Computed values

cubic C in Fd-3m, cubic, defect pair of a substitutional magnesium dopant and a native carbon interstitial, charge -2, C1 but nearly Cs symmetry, further mode above the host's phonon bands: the 3rd highest of 5 calculated, largest on a C with 4 C as neighbours | DFT-r2SCAN (remark: the defect has a further local mode, which wasn't calculated) | harmonic wavenumber 1449 cm-1
bare α-Al2O3(0001), band of the Al-O stretch of O bonded to two Al and Hf (one mode per cell) at the reacting site after the step HfCl4 → HfCl3* + Cl*, 1.4 nm² cell | rev-vdW-DF2 (remark: such values missed their lab check in r2SCAN+rVV10; other bonds also changed, which the equation doesn't show; the product may have lower forms; less sure, as it couples to atoms that were held) | harmonic wavenumber 720 cm-1
hydroxylated m-HfO2(001) (7.6 μ-OH per nm²), band of the bend of OH bonded to two Hf (the 2nd highest in wavenumber of 4 such; one mode per cell) at the reacting site after the step O-H* + O-HfCl3* → (O)2HfCl2* + HCl (earlier: HfCl4 binds at O-H and loses Cl as HCl; one surface proton had also moved), slab model with a cell area of 1.1 nm² | DFT-PBEsol (remark: such values missed their lab check in r2SCAN+rVV10; the product may have lower forms) | harmonic wavenumber 868 cm-1
amorphous SiO2 surface model (OH coverage = 4.1 nm⁻²), band of the C-C stretch of CH3 bonded to C (mixed with the rock of CH3 bonded to C; the higher in wavenumber of 2 such; 2 modes per cell) at the reacting site after the step O-H* + O-Hf(NEtMe)3* → (O)2Hf(NEtMe)2* + HNEtMe (earlier: Hf(NEtMe)4 binds at O-H and loses NEtMe as HNEtMe), slab model with a cell area of 1.5 nm² | r2SCAN+rVV10 (remark: such values missed their lab check in r2SCAN+rVV10; one small patch, and a learned potential made the glass; the product may have lower forms) | harmonic wavenumber (intensity-weighted mean) 1074 cm-1
zincblende GaAs in F-43m, cubic, defect pair of an arsenic-on-gallium antisite defect and a substitutional sulfur impurity at the arsenic site, charge +1, C3v symmetry, local vibrational mode: the only one, 2-fold degenerate | RPBE at r2SCAN's lattice | harmonic wavenumber (64-site cell, one k-point) 310 cm-1
H–Si(100)(2×1) with one Si–H bond per dimer atom, band of the C-C stretch of CH3 bonded to C (mixed with the symmetric N-C stretch of CH2 bonded to C and N; the 2nd highest in wavenumber of 3 such; one mode per cell) at the reacting site after the step Si-H* + Hf(NEt2)4 → Si-Hf(NEt2)3* + HNEt2, slab model with a cell area of 1.2 nm² | rev-vdW-DF2 (remark: the product may have lower forms) | harmonic wavenumber 984 cm-1
diamond-cubic Ge in Fd-3m, cubic, defect pair of a germanium vacancy and a fluorine interstitial, at the measured lattice, charge -1, C1 but nearly Cs symmetry, local vibrational mode: the only one, mainly a stretch of Ge-F | DFT-r2SCAN (remark: the ground state's spin is unsure; a nearby empty level may soften the modes too much; another spin is lower in r2SCAN) | harmonic wavenumber 569 cm-1 | harmonic wavenumber (64-site cell, one k-point) 560 cm-1
tetragonal HfSiO4 in I41/amd, tetragonal, defect pair of a substitutional boron impurity at the silicon site and a substitutional phosphorus impurity at the silicon site, charge 0, Cs symmetry, local vibrational mode: the 6th highest of 6, mostly of atoms other than the defect's P and B, in a phonon gap | DFT-r2SCAN (remark: its lab check passed, but had no case like this) | harmonic wavenumber 747 cm-1
2H-WSe2 in P63/mmc, hexagonal, defect pair of a substitutional niobium impurity at the tungsten site and a substitutional oxygen impurity at the selenium site, 2H polytype, at the measured lattice, charge -1, Cs symmetry, local vibrational mode: the highest of 5 | DFT-PBEsol | harmonic wavenumber 512 cm-1
4H-SiC, defect pair of a substitutional boron impurity at the silicon site and a substitutional scandium impurity at the silicon site, 4H polytype, charge 0, C1 symmetry, local vibrational mode: the 3rd highest of 3, mostly of atoms other than the defect's B, in a phonon gap | HSE06 at r2SCAN's lattice (remark: its lab check passed, but had no case like this) | harmonic wavenumber 683 cm-1
hexagonal La2O3, defect pair of a substitutional aluminum impurity at the lanthanum site and a lanthanum-site vacancy, charge -3, C1 but nearly Cs symmetry, local vibrational mode: the 3rd highest of 4 | DFT-r2SCAN (remark: its lab check passed, but had no case like this) | harmonic wavenumber 635 cm-1 | harmonic wavenumber (¹⁸O in place of ¹⁶O at an O 1.81 Å from the defect's Al) 624 cm-1
molybdenite (MoS2) in P63/mmc, hexagonal, defect pair of a substitutional carbon impurity at the sulfur site and a substitutional carbon impurity at the sulfur site, 2H polytype, at the measured lattice, charge 0, D3h symmetry, local vibrational mode: the 3rd highest of 5, shared by the defect's C and C, 2-fold degenerate | DFT-PBEsol | harmonic wavenumber 619 cm-1
clean Rh(111), band of the bend of SiH bonded to Cl and two Rh (the lower in wavenumber of 2 such; one mode per cell) at the reacting site before the step SiH2Cl* → SiH2* + Cl* (earlier: SiH2Cl2 dissociates at its bond to Cl), slab model with a cell area of 1.0 nm² | r2SCAN+rVV10 (remark: such values missed their lab check in r2SCAN+rVV10) | harmonic wavenumber 604 cm-1 | harmonic wavenumber with D in place of H 449 cm-1
amorphous InGaZnO4 surface model (OH coverage = 6.9 nm⁻²), band of the Hf-O stretch of O bonded to Ga and Hf (mixed with the Ga-O stretch of O bonded to Ga and Hf; one mode per cell) at the reacting site after the step O-H* + HfCl4 → O-HfCl3* + HCl, slab model with a cell area of 1.2 nm² | r2SCAN+rVV10 (remark: such values missed their lab check in r2SCAN+rVV10; one small patch, and a learned potential made the glass; the product may have lower forms) | harmonic wavenumber 832 cm-1 | harmonic wavenumber with D in place of H 837 cm-1
zincblende GaP, defect pair of a substitutional silicon impurity at the gallium site and a gallium-site vacancy, charge 0, Cs symmetry, local vibrational mode: the 3rd highest of 4 | HSE06 at r2SCAN's lattice (remark: the ground state's spin is unsure) | harmonic wavenumber (64-site cell, one k-point) 450 cm-1
clean Cu(111), band of the Mo-C stretch of C bonded to Mo and O (one mode per cell) at the reacting site after the step Mo(CO)6 → Mo(CO)5* + CO*, slab model with a cell area of 0.9 nm² | DFT-PBEsol (remark: such values missed their lab check in r2SCAN+rVV10; the product may have lower forms) | harmonic wavenumber 409 cm-1